DFT results

At the r²SCAN level, a Si dangling bond (backed by one Ge, one O and one Si) near the interface of HfO₂/SiO₂ on Si₀.₇₅Ge₀.₂₅(001) strained to Si (0.6 Å into the Si0.75Ge0.25 from interface 1, the upper (001) face of Si0.75Ge0.25 against SiO2, total charge +1, reaction: Si-H + H in a bond of the channel → bare Si + H2) (remark: one path at one site in one model; only H's modes are counted; the same calculation in HSE06 missed its lab check) shows a zero-point energy correction to the forward activation energy, with hydrogen of -0.102 eV, a ZPE correction to the forward barrier (D) of -0.072 eV, a ΔZPE‡_rev (H) of -0.005 eV, a zero-point contribution to the barrier of the back reaction with deuterium of -0.004 eV, a ΔZPE of reaction for H of -0.097 eV and a ZPE(final state) − ZPE(initial state), D isotope of -0.068 eV.
At the DD-r2SCAN level, the tin-vacancy pair (Sn_In–V_O) in indium gallium zinc oxide in #10 (cation-ordered cell, In site with 6 O neighbours (mean In–O 2.19 Å), O site with 1 Ga + 3 In neighbours (mean 2.15 Å), total moment 0 μB at q = +3 and 1 μB at q = +2, metastable configuration at q = +2) (remark: one charge is never the lowest (negative U); the pair isn't bound at some charges; such values missed their lab check) shows a vertical defect-to-conduction-band transition energy, initial charge +2 of 2.32 eV and a vertical emission energy for radiative capture of a hole by the defect in charge state +2 of 1.77 eV.
At the optB88-vdW//r2SCAN+rVV10 level, the reaction C6H6N* + H2 → aniline + H* at a full inhibitor layer of aniline (bound by aniline → C6H6N* + ½ H2; 5.4 per nm²) on pristine Cu(111) (slab cell with a surface area of 1.48 nm²) (remark: r2SCAN+rVV10 missed its lab check on layers' densities and losses; a higher saddle may lie on the way) shows a TS energy relative to separated reactants of 0.62 eV and a largest E_a from a path minimum of 0.39 eV.
At the ωB97M-V//ωB97X-D3(BJ) level, the protolytic elimination of CH₃CHCH₂ from Rh(CH₂CHCH₂)₃ + HCl to form Rh(CH₂CHCH₂)₂Cl in the gas phase shows an Eckart-barrier tunneling enhancement factor at the highest saddle point at 100 °C of 2.3, an Eckart-barrier tunneling enhancement factor at the highest saddle point at 200 °C of 1.7, an Eckart-barrier tunneling enhancement factor at the highest saddle point at 300 °C of 1.4 and an Eckart-barrier tunneling enhancement factor at the highest saddle point at 400 °C of 1.3.
At the RPBE//rev-vdW-DF2 level, the reaction Ta(N(CH3)2)N* → Ta(N(CH3)2)* + N* on N-terminated ε-TaN(10-11) (remark: this method puts whole depositions too far uphill) shows an energy of reaction with all species adsorbed separately of 0.89 eV.
According to r²SCAN, the bcc Mo(110) / 1 atomic plane of hcp Ti(0001) / bcc Mo(110) junction (lowest layer listed first, matched at 15:14:15 surface cells, strain within 0.9%, close-packed rows parallel) (remark: an idealized interface; a layer is distorted or partly rebuilt) has a bottom Mo net Bader charge per unit interface area of -6.2 e/nm², a net Bader charge per unit area of the Ti of 12.3 e/nm² and a net Bader charge per unit area of the upper Mo of -6.2 e/nm².
According to ωB97M-V//r2SCAN+rVV10, 2,2,6,6-tetramethyl-3,5-heptanedione (enol) adsorbed on α-cristobalite SiO2(101) with 4.9 single silanols per nm² (adsorbed without dissociation, 0.61/nm²) (remark: the same calculation in r2SCAN+rVV10 missed its lab check) has an adsorption energy, negative when adsorption is favourable of -1.21 eV.
According to harmonic transition-state theory on rev-vdW-DF2, IrCl(CO)₃ dissociation into IrCl(CO)₂ and CO on the Si-terminated (011) surface of IrSi (lattice axes b < a < c) (remark: this method missed its lab check on barriers; it probably has a faster way to split) has a log10 of the forward rate constant in s⁻¹ at 200 °C of 12.1, a log10 of the forward rate constant in s⁻¹ at 300 °C of 12.2, a log10 of the forward rate constant in s⁻¹ at 400 °C of 12.3, a log10 of the reverse rate constant in s⁻¹ at 300 °C, per site at unit coverages of 7.5 and a log10 of the reactive sticking probability at 300 °C of 0.0.